Simulation summary

[r2SCAN] Ca2 Ir4 Si3 Zn1 (space group P4̄m2): states at the Fermi level = 0.31 per eV per atom
[r²SCAN+rVV10] Cs1 Se3 Tm1 Zn1 (space group Cmcm): quadrupole coupling size (Zn) = 10.8 MHz, highest NQR line (Zn) = 3.21 MHz
[r²SCAN+rVV10] Ga1 In1 Mg1 Se4 (space group I4̄): elastic constant (C11) = 49.2 GPa, elastic constant (C12) = 22.9 GPa, elastic constant (C13) = 32.3 GPa, elastic constant (C33) = 50.7 GPa, elastic constant (C44) = 28.2 GPa, elastic constant (C66) = 21.5 GPa
[r2SCAN] RhCu2Zn5 (space group I4/mmm): shear modulus = 54.5 GPa, Young's modulus = 145 GPa, Poisson ratio = 0.33, density = 8.93 g/cm³, hydrostatic bulk modulus = 143 GPa, universal anisotropy index = 2.4
[r2SCAN] Cu1 Ga4 Pd1 Sr2 (space group Amm2): wavelength (dip in reflectance) = 510 nm, reflectance (dip in reflectance) = 43 %
[r2SCAN] Ag1 Gd1 S2 (space group P4₁2₁2): largest spin moment within a sphere = 6.96 μB, mean spin splitting in the top 1 eV of filled states = 0.008 eV, mean spin splitting in the bottom 1 eV of empty states = 0.005 eV, best other order less best altermagnet = 0.0 meV per magnetic atom
[r²SCAN+rVV10] Ag2 Br6 Pt1 (space group R3̄): calculated band gap = 1.18 eV
[r2SCAN] Mo3 Si4 Ti2 (space group Pnma): energy of formation = -0.61 eV per atom